Calculated properties

Within PBEsol, BaSrHf₂Pt₄Bi₄ (R3m) (remark: doubtful: the cell and its end members may not have kept one structure) is found to have an excess enthalpy over a mechanical mixture of R3m SrHfPt₂Bi₂ and R3m BaHfPt₂Bi₂ of -0.162 meV per atom.